First-principles data

When slip by 1/3[1-100] on the (0001) plane in aluminum nitride [P6_3mc] (glide set, free-electron concentration of 2×10²⁰ cm⁻³) is calculated with r2SCAN meta-GGA, the magnitude of the slip vector is 1.794 Å.
We ran r2SCAN meta-GGA on slip by 1/6[11-2] on (111) in Ge [Fd-3m] (in the glide set, under 2% tensile biaxial strain in the plane) and found that its magnitude of the slip vector is 2.364 Å.
When slip by 1/3[2-1-10] on the (01-10) plane in niobium disilicide [P6_222] (interlayer distance across the slip plane: 0.66 Å) is calculated with r2SCAN meta-GGA, the magnitude of the slip vector is 4.794 Å.
When slip by 1/6[11-2] on the (111) plane in gold [Fm-3m] is calculated with r2SCAN meta-GGA, the magnitude of the slip vector is 1.684 Å.
We ran r2SCAN meta-GGA on slip by 1/3[-12-10] on the (10-10) plane in gallium nitride [P6_3mc] (interlayer distance across the slip plane: 1.84 Å) and found that its magnitude of the slip vector is 3.184 Å.
When slip by 1/2[1-10] on the (110) plane in boron nitride [F-43m] is calculated with r2SCAN meta-GGA, the magnitude of the slip vector is 2.552 Å.
When slip by 1/2[1-10] on the (111) plane in boron phosphide [F-43m] (shuffle-set slip) is calculated with r2SCAN meta-GGA, the magnitude of the slip vector is 3.208 Å.
We ran r2SCAN meta-GGA on slip by 1/2[1-10] on the (111) plane in scandium trialuminide [Pm-3m] (interplanar spacing at the slip plane 2.34 Å, 2% biaxial tensile strain in the slip plane) and found that its magnitude of the slip vector is 2.948 Å.
When slip by 1/6[11-2] on (111) in Si [Fd-3m] (in the glide set, with 10×10²⁰ free electrons per cm³) is calculated with r2SCAN meta-GGA, the magnitude of the slip vector is 2.223 Å.
We ran r2SCAN meta-GGA on slip by 1/6[11-2] on (111) in Ru [Fm-3m] (under 3% compressive strain along the plane's normal, counting the work against that constant stress) and found that its magnitude of the slip vector is 1.546 Å.
When slip by 1/2[1-10] on the (111) plane in aluminum antimonide [F-43m] (shuffle-set slip, 2×10²⁰ valence-band holes per cubic centimeter) is calculated with r2SCAN meta-GGA, the magnitude of the slip vector is 4.368 Å.
We ran r2SCAN meta-GGA on slip by 1/6[11-2] on (111) in CdTe [F-43m] (in the glide set) and found that its magnitude of the slip vector is 2.677 Å.
When slip by 1/3[1-100] on the (0001) plane in cadmium sulfide [P6_3mc] (glide-set plane, 2% in-plane biaxial tension) is calculated with r2SCAN meta-GGA, the magnitude of the slip vector is 2.452 Å.
When slip by 1/3[2-1-10] on (0001) in ZnS [P63mc] (in the shuffle set) is calculated with r2SCAN meta-GGA, the magnitude of the slip vector is 3.807 Å.
When slip by [100] on (010) in PdGe [Pnma] (between atomic planes 1.78 Å apart, axes b < a < c) is calculated with r2SCAN meta-GGA, the magnitude of the slip vector is 5.767 Å.
When slip by 1/2[10-1] on the (111) plane in AuCu [P4/mmm] is calculated with r2SCAN meta-GGA, the magnitude of the slip vector is 2.690 Å.
We ran r2SCAN meta-GGA on slip by 1/2[1-10] on the (111) plane in gallium phosphide [F-43m] (on the shuffle plane, slip plane stretched equibiaxially by 2%) and found that its magnitude of the slip vector is 3.932 Å.
When slip by 1/2[110] on the (001) plane in magnesium oxide [Fm-3m] (interlayer distance across the slip plane: 2.10 Å) is calculated with r2SCAN meta-GGA, the magnitude of the slip vector is 2.973 Å.
When slip by 1/6[11-2] on the (111) plane in indium arsenide [F-43m] (slip between the narrowly spaced planes (glide set), biaxial in-plane strain of −2%) is calculated with r2SCAN meta-GGA, the magnitude of the slip vector is 2.444 Å.
When slip by 1/2[1-10] on the (111) plane in carbon [Fd-3m] (shuffle-set slip) is calculated with r2SCAN meta-GGA, the magnitude of the slip vector is 2.517 Å.
When slip by 1/3[1-100] on the (0001) plane in zinc oxide [P6_3mc] (glide-set plane, 2% in-plane biaxial tension) is calculated with r2SCAN meta-GGA, the magnitude of the slip vector is 1.905 Å.
When slip on (110) with slip vector [001] in ZnCu [Pm-3m] is calculated with r2SCAN meta-GGA, the magnitude of the slip vector is 2.918 Å.
We ran r2SCAN meta-GGA on slip by 1/2[11-1] on the (112) plane in iron monoaluminide [Pm-3m] and found that its magnitude of the slip vector is 2.463 Å.
When slip by 1/6[11-2] on the (111) plane in gallium arsenide [F-43m] (glide-set plane, 2% in-plane biaxial tension) is calculated with r2SCAN meta-GGA, the magnitude of the slip vector is 2.360 Å.
When slip by [0001] on (11-20) in ZrB2 [P6/mmm] (between atomic planes 1.58 Å apart) is calculated with r2SCAN meta-GGA, the magnitude of the slip vector is 3.551 Å.
When slip by 1/6[11-2] on the (111) plane in copper [Fm-3m] is calculated with r2SCAN meta-GGA, the magnitude of the slip vector is 1.460 Å.
When slip by 1/6[11-2] on (111) in Ag [Fm-3m] (under 2% tensile biaxial strain in the plane) is calculated with r2SCAN meta-GGA, the magnitude of the slip vector is 1.709 Å.
We ran r2SCAN meta-GGA on slip by 1/2[1-11] on (110) in RuGa [Pm-3m] and found that its magnitude of the slip vector is 2.597 Å.
We ran r2SCAN meta-GGA on slip on (110) with slip vector [001] in tantalum [Im-3m] and found that its magnitude of the slip vector is 3.305 Å.
When slip by 1/2[1-11] on the (110) plane in tungsten [Im-3m] (2% biaxial compressive strain in the plane) is calculated with r2SCAN meta-GGA, the magnitude of the slip vector is 2.690 Å.
We ran r2SCAN meta-GGA on slip on (11-20) with slip vector [0001] in SnAu [P6_3/mmc] (interlayer distance across the slip plane: 2.18 Å) and found that its magnitude of the slip vector is 5.607 Å.
When slip on (001) with slip vector [100] in nickel disilicide [Fm-3m] (1.39 Å between the planes across the cut, both in-plane directions shortened by 2%) is calculated with r2SCAN meta-GGA, the magnitude of the slip vector is 5.278 Å.